Simulation summary

InLu3Ru2 (Cmcm), (010) slab
functional: r2SCAN+rVV10
surface energy per unit area: 1.49 J m-2

MoO10TiV2 (P21)
functional: r2SCAN+U
heat of formation: -2.40 eV atom⁻¹

L12 Al3Y
functional: r2SCAN
mean atomic volume: 19.1 A^3/atom

BeCa3Cu12O16 (Fmm2)
functional: HSE06
max. atomic moment: 0.68 μB
saturation magnetisation μ_0M_s: 0.00 T
ferromagnetic stabilization energy relative to the lowest competing magnetic order: -42.2 meV per magnetic atom

ordered Hf11Ta0.5Nb0.5O12N8 (Pm)
functional: r2SCANh
magnetization M: 0.00 μB per atom

TiW2Au (P42/mmc), (212) surface
functional: r2SCAN
work function: 4.33 eV

Al2CS (I-42d), (112) slab
functional: r2SCAN
surface energy per unit area: 1.57 J m-2

CoLiO7P2 (P21/c)
functional: r2SCAN+U
max. atomic moment: 2.98 μB
saturation magnetisation μ_0M_s: 0.00 T
ferromagnetic stabilization energy relative to the lowest competing magnetic order: -5 meV per magnetic atom

ordered Ga0.5Al0.5Te (R3m)
functional: DD-r2SCANH with spin-orbit coupling
bandgap difference (lowest direct − fundamental, DD-r2SCANH): 0.68 eV

CuKPt (Imma)
functional: r2SCAN+rVV10
ρ: 9.00 g/cm³
atomisation energy per atom: 3.76 eV atom⁻¹
DOS at EF: 0.19 per eV per atom

LaTaNi2Si2 (P-6m2)
functional: r2SCAN
mean atomic volume: 16.8 A^3/atom

OY (Fm-3m)
functional: r2SCAN
surface energy γ of the lowest-energy face in its most stable termination: 0.67 J m-2
work function Φ for the most stable facet and termination: 3.72 eV

CsRbTlAlO4 (I-4)
functional: r2SCAN
ρ: 5.76 g/cm³
atomisation energy per atom: 4.18 eV atom⁻¹

InO32Ti15 (Amm2)
functional: r2SCAN+U
mean atomic volume: 11.7 A^3/atom

FeNi2Zn (I4/mmm)
functional: r2SCAN
ρ: 8.66 g/cm³
energy relative to competing phases: 12 meV per atom
atomisation energy per atom: 4.01 eV atom⁻¹
DOS at EF: 0.30 per eV per atom

AgAuSe (C2/m)
functional: HSE06
calculated Eg^dir: 0.90 eV
calculated energy gap including spin-orbit interaction: 0.74 eV

As3Se4 (C2/m)
functional: r2SCAN+D4
magnetization M: 0.00 μB per atom

C3V2W (Immm)
functional: r2SCAN
ρ: 9.43 g/cm³
energy relative to competing phases: 161 meV per atom
atomisation energy per atom: 6.99 eV atom⁻¹
DOS at EF: 0.54 per eV per atom

O6SSr3 (Cmc21), interstitial H atom
functional: r2SCAN, against HSE06's band edges
defect donor level below the conduction band edge: 1.35 eV
acceptor ionization energy: 2.61 eV
depth of the deepest CTL from the closest band edge: 1.35 eV
E_f(H_i⁺) at the VBM referenced to H2(g): -1.59 eV

Al5BTc3 (Cmcm)
functional: r2SCAN
elastic shear modulus: 93 GPa
Young's modulus: 240 GPa

Cs2Cu2GeS6Ti (C2)
functional: r2SCAN+rVV10
bulk modulus: 20 GPa

AgPt3 (R-3m)
functional: r2SCAN
heat of formation: -0.01 eV atom⁻¹

Ir2Ni29O32 (C2/m)
functional: r2SCAN+U
mean atomic volume: 9.4 A^3/atom

Ni5Pa (P6/mmm), (21-30) slab
functional: r2SCAN
surface energy per unit area: 2.29 J m-2